Task: estimate the ωB97M-V/SMD//B3LYP-D4 result for the intermediate in the aqueous cleavage of the Si-Si bond of SiF-Si at a corner of a ten-atom cage cut from silicon and capped with H, as on a (111) face (a cluster model of silicon) by HF with H3O⁺ (3 further explicit waters, etchant at 1 mol/L, its parts already together, associative path; at this point: adduct).
Answer: Wiberg bond index (WBI) for the Si-Si bond to the departing group 0.82, charge of the central Si in Knizia's intrinsic atomic orbital scheme 0.74 e and leaving-silicon IAO charge 0.09 e

Q: What does r2SCAN give for a magnesium-for-aluminum substitution (Mg_Al) in hexagonal vanadium aluminum carbide [#194]?
A: The magnetic moment on the Mg atom is 0 Bohr magnetons, the V_rel is 4.0 Å³, the minimum Mg-V distance is 2.76 angstrom and the minimum Mg-Al distance is 2.88 angstrom.